Computed values

Zr<sub>5</sub>GaSn<sub>2</sub> intermetallic (I4/mcm, tetragonal), (101)-oriented surface, film 12.2 angstroms in thickness
functional: BLYP
average DOS within approximately ±0.2 eV of the Fermi level: 1.019 states/eV per atom

Mn<sub>6</sub>Rh<sub>5</sub>Pd intermetallic (Cmmm, orthorhombic), (010)-oriented surface, film 6.4 angstroms in thickness
functional: DFT (r2SCAN)
average DOS within approximately ±0.2 eV of the Fermi level: 0.876 states/eV per atom
electron spin polarization in an energy window around E<sub>F</sub>: 30.98 %
max. atomic spin moment m<sub>s</sub>: 4.232 μ_B

ScZrGa<sub>4</sub> intermetallic (Imm2, orthorhombic), (010)-oriented surface, film 9.8 angstroms in thickness
functional: DFT (PBEsol)
average DOS within approximately ±0.2 eV of the Fermi level: 0.474 states/eV per atom

AuAg<sub>4</sub> intermetallic (I4/mmm, tetragonal), (110)-oriented surface, film 8.1 angstroms in thickness
functional: DFT (LDA)
remark: doubtful
average DOS within approximately ±0.2 eV of the Fermi level: 0.294 states/eV per atom

BaAu<sub>4</sub>As<sub>2</sub> (barium gold arsenide) (C2/m, monoclinic)
functional: hybrid DFT (HSE06)
average DOS within approximately ±0.2 eV of the Fermi level: 0.197 states/eV per atom

SrZrPI (R3m, rhombohedral)
functional: v2-sregTM
average DOS within approximately ±0.2 eV of the Fermi level: 0.415 states/eV per atom
average v<sub>F</sub>: 1.590 10⁵ m/s

SrCuGa<sub>2</sub>Al intermetallic (I-4m2, tetragonal), (100)-oriented surface, film 6.3 angstroms in thickness
functional: r2SCAN+SOC
remark: doubtful
average DOS within approximately ±0.2 eV of the Fermi level: 0.447 states/eV per atom

CuBiO3, (100) film, about 10 Å thick (on the ordered crystal's own axes), with As for the outermost Bi
functional: DFT (r2SCAN)
average DOS within approximately ±0.2 eV of the Fermi level: 0.381 states/eV per atom